We ran r2SCAN+U on NaSr3MoO6 (C2/c) and found that its EFG Vzz (Na) is -1.62 ×10²¹ V/m², its ηQ(Na) is 0.31, its absolute value of the nuclear quadrupole coupling constant of sodium is 4.08 MHz, its highest Na NQR frequency is 2.07 MHz, its EFG Vzz (Mo) is 7.46 ×10²¹ V/m² and its ηQ(Mo) is 0.09. We ran r²SCAN on BaAu2Sn (R-3m) and found that its EFG Vzz (Au) is 21.8 ×10²¹ V/m² and its ηQ(Au) is 0.00. We ran r²SCAN on Sr8PtAgAu2 (P2/m) and found that its EFG Vzz (Pt) is -2.33 ×10²¹ V/m², its ηQ(Pt) is 0.23, its EFG Vzz (Au) is -2.80 ×10²¹ V/m² and its ηQ(Au) is 0.28. When MgIr4Zn8 (I4/mmm) is calculated with r²SCAN, the EFG Vzz (Ir) is -30.8 ×10²¹ V/m² and the ηQ(Ir) is 0.22. We ran r²SCAN on ScAuSb2 (Cm) and found that its EFG Vzz (Au) is -11.8 ×10²¹ V/m² and its ηQ(Au) is 0.30. We ran r²SCAN on Pt2Ge3 (P63/mmc) and found that its EFG Vzz (Pt) is -6.51 ×10²¹ V/m² and its ηQ(Pt) is 0.00. We ran r2SCAN+rVV10 on C12H10Cl2HgN2O4 (P-1) and found that its EFG Vzz (Hg) is 9.89 ×10²¹ V/m² and its ηQ(Hg) is 0.75. When CoPdPt2 (R-3m) is calculated with r²SCAN, the EFG Vzz (Co) is 1.43 ×10²¹ V/m², the absolute value of the nuclear quadrupole coupling constant of cobalt is 14.5 MHz and the highest Co NQR frequency is 3.11 MHz. When Ba2Pt6GaGe (R-3m) is calculated with r²SCAN, the EFG Vzz (Pt) is 24.4 ×10²¹ V/m² and the ηQ(Pt) is 0.86. When BaMg2PtGa (I4mm) is calculated with r²SCAN, the EFG Vzz (Pt) is -20.6 ×10²¹ V/m² and the ηQ(Pt) is 0.00. We ran r²SCAN on La6CuIn2 (P-62m) and found that its EFG Vzz (Cu) is 5.57 ×10²¹ V/m², its ηQ(Cu) is 0.01, its absolute value of the nuclear quadrupole coupling constant of copper is 29.6 MHz, its highest Cu NQR frequency is 14.8 MHz, its EFG Vzz (In) is 15.3 ×10²¹ V/m² and its ηQ(In) is 0.10. We ran r²SCAN on FeB-type LaSi (Pnma) and found that its EFG Vzz (La) is 6.79 ×10²¹ V/m², its ηQ(La) is 0.02, its absolute value of the nuclear quadrupole coupling constant of lanthanum is 33.8 MHz, its highest La NQR frequency is 7.24 MHz, its EFG Vzz (Si) is -3.26 ×10²¹ V/m² and its ηQ(Si) is 0.75. When Mg13Ir3 (R-3c) is calculated with r²SCAN, the EFG Vzz (Ir) is -2.91 ×10²¹ V/m², the ηQ(Ir) is 0.35, the absolute value of the nuclear quadrupole coupling constant of iridium is 57.4 MHz and the highest Ir NQR frequency is 29.3 MHz. When Ti6IrZn5 (Cmmm) is calculated with r²SCAN, the EFG Vzz (Ir) is 5.12 ×10²¹ V/m², the ηQ(Ir) is 0.87, the absolute value of the nuclear quadrupole coupling constant of iridium is 101 MHz and the highest Ir NQR frequency is 56.6 MHz. When K2AuSb (Cmcm) is calculated with r2SCAN+rVV10, the EFG Vzz (Au) is -47.7 ×10²¹ V/m² and the ηQ(Au) is 0.06. When Ca4MgIr (C2/c) is calculated with r²SCAN, the EFG Vzz (Ir) is -32.9 ×10²¹ V/m² and the ηQ(Ir) is 0.25.